Simulation summary

Compound & Symmetry & observed & Method & Remark & Heat of formation [eV/atom] \\
\hline
Zn3HgSSe3 & Pm & - & PBEsol & - & -0.54 \\
Ag$_{3}$Au$_{2}$ & No. 10 & - & r²SCAN & - & -0.06 \\
Bi2Ge2Se7 & C2/m & - & LDA & doubtful: it relaxed to a cell whose proportions differ from the given one's by over 8% & -0.04 \\
BiCa$_{2}$SbO$_{6}$ & No. 148 & - & MS2 & doubtful: it includes the strain energy of another functional's geometry & -2.21 \\
ZnAl$_{2}$Mg$_{2}$S$_{6}$ & No. 12 & - & HSE06 & doubtful: it includes the strain energy of another functional's geometry & -1.20 \\
GaRu$_{2}$YC & No. 63 & - & rVV10 & doubtful: it includes the strain energy of another functional's geometry & -0.36 \\
In6GaSb7 & R3 & - & LDA & - & -0.09 \\
ordered Ta$_{0.25}$Nb$_{0.75}$N & No. 11 & - & rSCAN & doubtful: it includes the strain energy of another functional's geometry & -1.19 \\
ordered Sn$_{0.5}$Ge$_{1.5}$C$_{3}$ & No. 160 & - & LDA & - & 1.03 \\
Cd$_{2}$BaCs$_{2}$Se$_{4}$ & No. 12 & - & vdW-DF-cx & doubtful: it includes the strain energy of another functional's geometry & -1.33 \\
CsAs$_{4}$N$_{3}$O$_{6}$ & No. 191 & - & MACE-MPA-0 (machine-learned potential) & doubtful: it includes the strain energy of another functional's geometry & -1.06 \\
Zn$_{2}$BeMgSe$_{4}$ & No. 121 & - & rMS-RPBEl & - & -0.81 \\
Y2Pd5PtSi & Cm & - & PBEsol & - & -0.95 \\
ordered Mg$_{0.5}$Zn$_{0.5}$Se & No. 26 & - & LDA & doubtful: it includes the strain energy of another functional's geometry & -0.93 \\
PdSrSe & No. 109 & - & r²SCAN & - & -1.35 \\
TlLiKP & No. 160 & - & PET-OMAD-S (machine-learned potential) & - & -0.36 \\
CsTaCl3 & P63/mmc & - & LDA & doubtful: it includes the strain energy of another functional's geometry & -1.50 \\
titanium nitride & No. 139 & TiN (Fm-3m): formation enthalpy -334 kJ/mol & RPA@PBEsol & doubtful: it includes the strain energy of another functional's geometry & -1.74 \\
Co2RhNi2Al5 & P4mm & - & mBEEF & doubtful & -0.85 \\
Ru$_{2}$MgP & No. 63 & - & MACE-MPA-0 (machine-learned potential) & - & -0.50 \\
In$_{3}$CuAg$_{4}$ & No. 156 & - & HSE06 & doubtful: it includes the strain energy of another functional's geometry & 0.03 \\
Al$_{6}$AgRhRu$_{2}$ & No. 38 & - & PET-OMat-S (machine-learned potential) & - & -0.57 \\
ZnSc$_{2}$ & No. 139 & - & AM05 & - & -0.22 \\
SbB$_{4}$N$_{5}$ & No. 82 & - & SevenNet-l3i5 (machine-learned potential) & - & -0.42 \\
CaRbSbBr$_{6}$ & No. 163 & - & PET-OMat-S (machine-learned potential) & - & -1.53 \\
ZrVCN & No. 99 & - & PBEsol & - & -1.01 \\
Rb$_{4}$MoS$_{4}$ & P-43m & - & r²SCAN & - & -1.09 \\
Al$_{2}$In$_{4}$N$_{5}$Sb & No. 156 & - & vdW-DF3-opt2 & - & -0.40 \\
Zr$_{2}$PbBaO$_{6}$ & No. 38 & - & LDA & doubtful: it includes the strain energy of another functional's geometry & -3.23 \\
Nb$_{2}$BaCu$_{2}$O$_{7}$ & No. 139 & - & LDA & - & -2.49 \\
Zn$_{5}$CoZr & No. 123 & - & MACE-MPA-0 (machine-learned potential) & - & -0.15 \\
Cs$_{2}$SeCl$_{2}$Br$_{4}$ & No. 139 & - & LDA & doubtful: it includes the strain energy of another functional's geometry & -1.30 \\